Calculated properties

Calculations on the (0001) surface of W2OsN [P63/mmc] with r2SCAN yield a surface energy of 2.3 J/m2. With r²SCAN+rVV10, we obtain for the (02-21) face of rhombohedral Cd7Sr6K2Ge39 [R3, #146] (remark: may be polar) a surface energy of 0.8 J/m2. Calculations on the (100) face of cubic Pd6FeGd [Fm-3m, #225] with r2SCAN yield a surface energy of 1.6 J/m2. Calculations on the (10-1) face of monoclinic Ti4N3 [P2/c, #13] with r2SCAN yield a surface energy of 1.8 J/m2.